Calculated properties

Task: estimate the r2SCAN+rVV10 result for AsN in Cm.
Answer: nearest neighbours (N–N) 1.09 Å and nearest neighbours (As–As) 2.47 Å

Q: What does r²SCAN give for Zn₅Co₃ in Cmmm?
A: The interband ε2 (0.5 eV) is 48, the interband ε2 (0.75 eV) is 28, the interband ε2 (1 eV) is 17, the interband ε2 (1.25 eV) is 11, the interband ε2 (1.5 eV) is 9.8 and the interband ε2 (2 eV) is 13.

Task: estimate the r²SCAN result for CoYGe in Pnma.
Answer: elastic constant (C44) 87.3 GPa, elastic constant (C55) 68.7 GPa and elastic constant (C66) 69.7 GPa

Task: estimate the r2SCAN shifted to the HSE06 gap result for VZnNaO₄ in I4̄.
Answer: refractive index at long wavelengths 1.79, electronic permittivity 3.22, refractive index at 589 nm 1.84, birefringence at long wavelengths 0.006, birefringence at 589 nm 0.007 and Abbe number 27

Task: estimate the r2SCAN+rVV10 result for SnCs₂S₃ in C2/m.
Answer: energy of formation -1.16 eV/atom

Q: What does r2SCAN+rVV10 give for ZnCuBr₄ in I4̄?
A: The site moments (Cu) is 0.51 μB and the site moments (Br) is 0.08 μB.

Q: What does r²SCAN give for ScAg₃F₇ in Cm?
A: The resistivity times mean free path along worst axis is 310 ×10⁻¹⁶ Ω m² and the spin polarisation of current is -100 %.

Task: estimate the r²SCAN result for SrGeN in P4/nmm.
Answer: nearest neighbours (Ge–N) 1.82 Å and nearest neighbours (Sr–N) 2.57 Å

Task: estimate the r²SCAN result for In₂Mg₆N in P4/mmm.
Answer: energy of formation -0.31 eV/atom

Task: estimate the r²SCAN result for Pt₂RuV in P4/mmm.
Answer: mean Bader charge (V) 1.34 e, mean Bader charge (Ru) -0.02 e and mean Bader charge (Pt) -0.66 e

Q: What does r²SCAN give for Ga₃Zn₃Nb₂ in Pmmm?
A: The volume is 15.1 Å³/atom.

Q: What does r²SCAN give for Au₅PdCa in I4̄m2?
A: The mean Bader charge (Ca) is 1.50 e, the mean Bader charge (Pd) is -0.01 e and the mean Bader charge (Au) is -0.30 e.

Q: What does r²SCAN give for RhRu₅Ta₄ in C2/m?
A: The colour CIELAB (L*) is 80, the colour CIELAB (a*) is -1, the colour CIELAB (b*) is -1 and the colour CIELAB (C*) is 2.

Task: estimate the r²SCAN result for ZnMg₂Sc₂ in Cmmm.
Answer: energy of formation -0.10 eV/atom

Task: estimate the r2SCAN+U result for V₂O₃F₂ in P1̄.
Answer: elastic constant (C24) 6.8 GPa, elastic constant (C25) -4.5 GPa, elastic constant (C26) 41.3 GPa, elastic constant (C34) -9.4 GPa, elastic constant (C35) -21.9 GPa and elastic constant (C36) 22.1 GPa

Q: What does r²SCAN give for Al₄Pd₃NiLa₂ in P4̄m2?
A: The states at the Fermi level is 0.71 per eV per atom.